Crystal	Space group	Theory	Result
calcium iridium platinum germanide Ca₂IrPt₃Ge₄	P-4m2, no. 115	r2SCAN	DOS(EF) (with SOC) 0.32 per eV per atom
thallium cadmium iodide Tl₃Cd₂I₇	Pbam, no. 55	r2SCAN+rVV10	hull distance 12 meV atom⁻¹; E_coh per atom 2.37 eV/atom; crystal density 6.30 g/cm^3; SOC-corrected formation energy -0.665 eV/atom